Simulation summary

Crystal & Symmetry & Case & Theory & Remark & Result \\
\hline
CsO & Cmce & +0.75% uniaxial strain along [010] & r²SCAN & - & largest O–ligand distance in the first coordination shell 1.494 angstrom; mean lateral strain ε_lat -0.200 % \\
CrRb2F4 & I4/mmm & - & r²SCAN & without LO-TO splitting & highest optical phonon frequency at Γ 438 cm^-1 \\